DFT results

formula & symmetry & system & functional & remark & result \\
\hline
W(110) (clean surface) & - & reaction [CH3S]* + Hf(NMe2)4 → NMe2* + [CH3S]Hf(NMe2)3 (Hf(NMe2)4 = tetrakis(dimethylamido)hafnium) at a full inhibitor layer of methanethiol (bound by MeSH → CH3S* + ½ H2; 8.1 per nm²), 10 Pa gas pressure, 1.48 nm² cell & transition-state theory on rev-vdW-DF2//r²SCAN+rVV10 & not checked against measurements; from a constrained structure, not a true saddle; with estimated vibrations & log10 of the rate constant from the adsorbed state in s⁻¹ at 250 °C -42.2 \\
monoclinic barium iridium silicide (BaIr$_2$Si$_2$) & No. 14 & r2SCAN-optimized geometry with lattice parameters b < c < a & r²SCAN + Boltzmann transport with a constant mean free path & this method missed its lab check; the bands' parts of the mean Hall coefficient nearly cancel, so unequal scattering could change even its sign; so anisotropic that a polycrystal's value can lie far from the mean & ordinary Hall effect (OHE) coefficient averaged over orientations at 295 K (weak field, negative for electrons) 3.29 ×10⁻¹⁰ m³/C \\
gaseous SnMe3(OPh)⁺ & - & doublet, cation of: trimethyl(phenoxo)tin & ωB97X-D3(BJ) & - & shortest Sn–C bond length (central atom to ligand) 2.101 angstrom; longest Sn(center)–C(ligand) distance 2.112 angstrom; distance between Sn and O 2.142 angstrom; minimum C-Sn-C angle 117 deg; largest ∠C–Sn–C 118 deg; smallest carbon–tin–oxygen angle 96 deg \\
O_i in a-In-Ga-O (In:Ga = 1:2) & - & where the defect of charge 0 is a peroxide species, first O coordinated to Ga at 1.95 Å and In at 2.18 Å, second to In at 2.14 and 2.15 Å, E$_F$ at the bottom of the conduction band, with respect to 1/2 O$_2$ & HISS & a learned potential made the glass; not checked against measurements, and a related check on crystals missed; one site in one model & E^f (q = 0) 0.37 eV \\